Simulation summary

formula  space group  case  functional  VBM depth below vacuum [eV]
Mg2GeN2  P42/mbc  (001) surface  r²SCAN  4.0
ScSbTe₃  Pnma  (001) slab  r²SCAN+rVV10  5.1